Calculated properties

gaseous tetrakis(ethylmethylamido)zirconium (Zr(NEtMe)4), C atom (bonded to 3 H and C; one of 4 alike), molecule in vacuo
functional: r2SCAN on r2SCAN+rVV10 geometries
Bader charge of C (ground state): 0.09 e
Bader charge of C (with the core hole, counting its charge): -1.10 e

tungsten carbide (P-6m2), vacancy-mediated Ru diffusion, substitutional on the W site, paired with V_W
functional: DFT-r2SCAN
Bader charge of Ru (at the transition state): 0.72 e
magnetic moment of Ru (at the transition state): 0.0 μB
relaxation volume (at the transition state): -0.1 Å³
shortest Ru-C distance (at the transition state): 1.90 Å

magnesium aluminate spinel, substitutional C impurity at the Al site
functional: DFT-HSE06
remark: this method missed its lab check on levels
zero phonon line (hole capture at charge 0): 4.31 eV
relaxation energy (hole capture at charge 0): 2.35 eV
mean phonon energy (hole capture at charge 0): 85 meV
lower bound on the Huang Rhys factor (hole capture at charge 0): 27.5
classical barrier to nonradiative capture (hole capture at charge 0): 0.41 eV
emission peak if radiative (hole capture at charge 0): 1.96 eV

cubic gallium arsenide, substitutional Sr impurity at the Ga site, μi = μi(pure element) for every species
functional: r2SCAN with HSE06 band edges
remark: not converged with the cell's size; not checked against measurements
formation energy with Fermi level in mid gap: 1.10 eV
most stable charge with Fermi level in mid gap: -1 e

Cl-covered AlN(10-10) at a coverage of 8.6 Cl atoms/nm², starting from the clean surface, reaction HCl(g) → Cl(surface) + 1/2 H2(g), surface area of 0.93 nm² per cell
functional: RPBE//r2SCAN+rVV10
remark: not checked against measurements; a rebuilt layer, which a real surface needn't reach
mean reaction energy (from zero up to this coverage): -0.25 eV

gaseous Fe(CO)(NO)⁺, triplet, cation of: carbonyl(nitrosyl)iron
functional: B2GP-PLYP-D3(BJ)//ωB97X-D3(BJ)
remark: a ground state's spin is unsure
electronic energy of the quintet relative to the triplet: -0.29 eV

InGaZnO4 in a low-density amorphous state at 4.75 g/cm³, O atom (bonded to 1 In and 3 Zn; 3.71 Å from the defect) at interstitial H (charge +1; as a hydroxyl; nearest metals In at 2.6 Å, In at 2.6 Å, Zn at 2.8 Å, In at 2.8 Å and Zn at 3.0 Å)
functional: DFT-r2SCAN
remark: such values missed their lab check; a learned potential made the glass
quadrupole coupling C_Q of ¹⁷O: 2.92 MHz
field-gradient asymmetry η: 0.33

amorphous indium gallium zinc oxide (In:Ga:Zn = 10:1:1 in atomic ratio) with interstitial chlorine, Fermi level at the conduction band edge, relative to ½Cl2
functional: DD-PBE0
remark: a learned potential made the glass; not checked against measurements
standard deviation over sites of the formation energy (charge -1): 0.51 eV

P42/nmc-phase HfO2 with 6.25% Gd and 6.25% Sc cation substitution, compensated by vacancies on 3.12% of the O sites, zero external stress, random alloy modelled by one Hf28Gd2Sc2O62 SQS
functional: r2SCAN+rVV10
remark: the tetragonal cell is distorted, and is tetragonal only on average
volume per cation site: 33.30 Å³

α-cristobalite SiO2(101) with single silanols (one OH per surface Si) at 4.9 per nm², reaction Ge-O-H* + Hf(NMe2)4 → Ge-O-Hf(NMe2)3* + HNMe2 (next cycle's ligand exchange; following O-H* + GeCl4 → O-GeCl3* + HCl and then O-GeCl3* + H2O → O-GeCl2(OH)* + HCl and then O-GeCl2(OH)* + H2O → O-GeCl(OH)2* + HCl and then O-GeCl(OH)2* + H2O → O-Ge(OH)3* + HCl; the grafted Ge is bonded to one O of the surface), A = 1.63 nm² per surface cell
functional: RPBE//r2SCAN+rVV10
remark: r2SCAN+rVV10 missed its lab check on barriers; a barrierless path may exist; a lower path may exist
activation barrier (from the adsorbed state): 0.37 eV
transition-state energy (relative to the separated reactants): 0.59 eV
reverse barrier (from the adsorbed products): 0.13 eV

monoclinic zirconia (P2_1/c), substitutional Re impurity at the Zr site, net spin moment: 2 μB for charge -1, 1 μB for charge -2, metastable defect configuration for charge -2
functional: HISS
remark: one charge is never the lowest (negative U); a lower electronic state was found; the host also self-traps holes; such values missed their lab check
emission width at 0 K (hole capture at charge -2): 0.52 eV

RuAl (Pm-3m), free-standing 1.9 nm thick (110) film, 9 atomic layers, with 7.9 F atoms/nm² adsorbed in an ordered layer on the top face
functional: PBEsol on rescaled r2SCAN geometries
remark: not checked against measurements
adsorption energy per F atom (against ½ F2, negative if bound, without zero-point energy): -3.58 eV